DFT results

Compound & Space group & Case & Functional & Remark & Result \\
\hline
elementary step CH$_3$CH(CH$_3$)NC(CH$_2$)NCH(CH$_3$)CH$_3$* → CH$_3$CH(CH$_3$)NC(CH)NCH(CH$_3$)CH$_3$* + H* at the Co/Si-terminated (110) surface of CoSi$_2$ & - & - & RPBE//rev-vdW-DF2 & - & reaction barrier measured from the adsorbed reactant 0.78 eV \\
non-crystalline In–Ga–Zn oxide with [In]:[Ga]:[Zn] = 1:3:6 & - & Zn atom (bonded to 4 O; 3.32 Å from the defect) at an O vacancy holding one H (charge +1; as H on metal; the missing O was bonded to 1 Ga and 2 Zn; nearest metals Zn at 1.8 Å, Ga at 1.8 Å, Ga at 2.8 Å, Zn at 2.9 Å and Zn at 3.4 Å) & r2SCAN meta-GGA & not checked against measurements; a learned potential made the glass; without the cell's charged background, about 0.2 eV higher per unit of positive charge; with the core hole its sign may differ & Zn 1s XPS binding energy shift (initial-state approximation) referenced to the mean of all Zn sites in the defect-free film -0.22 eV; initial-state Zn 1s core-level shift (CLS) from the same atom's binding energy in the pristine structure 0.02 eV \\
C & Fd-3m & Te migration by the vacancy mechanism, path: the lowest for long-range travel, on C's site, paired with a vacancy of C, charge 0 & DFT (PBEsol) & depends on the cell's size; the same calculation in r2SCAN missed its lab check & volume of migration, defined as +∂E$_m$/∂p 3.1 Å³; strain derivative of the migration barrier for biaxial strain in the (001) plane (tensile positive), minimum over orientations -422 meV/%; strain derivative of the migration barrier for biaxial strain in the (001) plane (tensile positive), maximum over orientations 84 meV/%; minimum strain derivative of the migration barrier over orientations, uniaxial stress along [110] (tensile strain positive) -341 meV/%; largest (most positive) strain coefficient of the migration energy among orientations, under uniaxial tension along [110] 366 meV/% \\
Ir(2,4-pentanedionate)3 surface species on (100)-oriented iridium & - & acac: acetylacetonate & rev-vdW-DF2 & - & ΔZPVE on adsorption -0.04 eV; net QTAIM charge on the adsorbate -0.35 e; adsorbate-induced work function change, one adsorbate per 1.86 nm² -1.66 eV; upper end of the adsorbate's harmonic vibrational spectrum 3114 cm^-1 \\
adsorbate-free amorphous InGaZnO$_4$ & - & band of the umbrella of CH3 bonded to Al (the lower in wavenumber of 2 such; one mode per cell) at the reacting site before the step AlMe2* → AlMe* + Me* (earlier: AlMe3 monomer dissociates at its bond to Me), 1.2 nm² supercell & r2SCAN+rVV10 & such values missed their lab check in r2SCAN+rVV10; one small patch, and a learned potential made the glass & harm. freq. 1151 cm^-1; harmonic band position after H → D exchange 896 cm^-1 \\
AlRh & Pm$\bar{3}$m, no. 221 & cadmium impurity atoms dissolved, chemical potentials bounded by the elemental phases or spontaneous vacancy formation, competing compounds not considered & r2SCAN meta-GGA & this method missed its lab check & equilibrium activation energy Q for diffusion via Al vacancies in the Rh-rich limit, measured from its lowest-energy site 2.26 eV; Al-rich equilibrium activation enthalpy of diffusion via V_Al, with its most stable site as the zero of energy 4.05 eV \\
α-In$_2$Se$_3$-type monolayer of Al$_2$Se$_2$Te (Se-Al-Te-Al-Se from the bottom) & - & energy minimum from a 1 × 1 cell search, on the polar lattice, sym. C2 & r2SCAN+rVV10 & not checked against measurements; the gap closes away from the polar form, so it's sensitive to the k-mesh; only roughly relaxed, and may have returned to the polar or another known form & relative energy (polar phase set to zero) 19.00 meV per 5-atom cell \\
HfN & Fm$\bar{3}$m, no. 225 & Sb diffusing by the vacancy mechanism, substitutional on the Hf site, paired with V_Hf & optB86b-vdW on r2SCAN geometries & not checked against measurements & solute–vacancy binding energy (positive = attractive) 0.19 eV \\